First-principles data

## VBSbO in P4/nmm
DFT-r2SCAN results
E_form: -0.42 eV/atom

## SrTiV2O8 in P-3m1, no. 164, started as P-3
DFT (LDA) results
calculated direct band gap: 2.259 eV

## Pb2ZrSnO6 in Pmm2, no. 25, +2% biaxial strain in the (001) plane
SevenNet-l3i5+D3(BJ) (machine-learned potential) results
cell volume per atom: 14.8 Å3/atom

## Hf3PtTe8 in P-3m1, no. 164
rev-vdW-DF2 results
cell volume per atom: 28.9 Å3/atom

## HfTaNb2W4 in C2/m, no. 12
PET-OMat-S (machine-learned potential) results
remark: without LO-TO splitting
highest phonon wavenumber at q = 0 (without LO–TO splitting): 238 cm^-1

## Ti7InN2 in Fm-3m, no. 225
DFT-PBEsol results
remark: without LO-TO splitting
highest phonon wavenumber at q = 0 (without LO–TO splitting): 616 cm^-1

## CaMnPH in P63mc, no. 186
DFT-HSE06 results
remark: not the ground state
electronic DOS in a window of about ±0.2 eV centered on the Fermi energy: 0.205 states/eV per atom
near-EF spin polarization: -55.93 %
highest spin moment of any atom: 4.232 μB

## LaCuOTe in P4/nmm, no. 129
PBEsol+U results
CBM effective mass: 0.44 m₀

## C10F22 in P-1, no. 2
r2SCAN+D3(BJ) results
bulk modulus K: 11 GPa

## Cu2GeSSe2 in Cmc21, no. 36, +1.12% shear strain between [100] and [010]
DFT-PBEsol results
strain energy: 0.238 meV atom⁻¹
tangential stress: 0.340 GPa

## 1T-NbS2 in P-3m1, no. 164
rVV10 results
cell volume per atom: 19.9 Å3/atom

## PbSnBeSe3 in P21/m, no. 11
SevenNet-0 (machine-learned potential) results
remark: without LO-TO splitting
highest phonon wavenumber at q = 0 (without LO–TO splitting): 492 cm^-1

## HfTa2Fe3 in P4/mmm, no. 123
DFT-r2SCAN results
magnetization M: 0.35 μ_B/atom

## Au2SnSb in P4/mmm, no. 123
optB88-vdW results
electronic DOS in a window of about ±0.2 eV centered on the Fermi energy: 0.463 states/eV per atom
average band velocity magnitude at EF: 10.92 10⁵ m/s
modulus of rigidity (Hill average): 13.27 GPa
E_Hill: 37.59 GPa
second-order elastic constant C11: 98.25 GPa
second-order elastic constant C12: 91.55 GPa

## Tl2WBr6 in Fm-3m, no. 225
DFT-HSE06 results
minimum optical phonon frequency ω_min at the Γ point (imaginary modes negative): -245.5 cm^-1

## Al4InP2Sb3 in Imm2, +0.75% uniaxial strain along [001]
DFT-HSE06 results
lattice parameter a: 4.188 Å
lattice constant b: 21.06 Å
cell length c: 6.015 Å
volumetric mass density: 4.068 g/cc
average nearest-neighbor distance: 2.491 Å
shortest center-to-vertex distance in the Al coordination polyhedron: 2.375 Å